Simulation summary

1. Ba<sub>4</sub>Ge<sub>3</sub>O<sub>10</sub> (I4/mmm), -1.5% axial strain in the [110] direction: SCAN theoretical direct band gap 1.277 eV
2. Mg<sub>2</sub>YNbO<sub>6</sub> (R3), lattice fixed to that of Mg<sub>2</sub>ScNbO<sub>6</sub>: r²SCAN theoretical direct band gap 4.343 eV